| Formula | Space group | Functional | Energy separation between the highest and second-highest valence bands at the VBM k-point [eV] |
|---|---|---|---|
| Zn2GaO2N | Cmc21 | a calculation of effective masses (r2SCAN on HSE06's structure, without spin-orbit coupling) | 0.01 |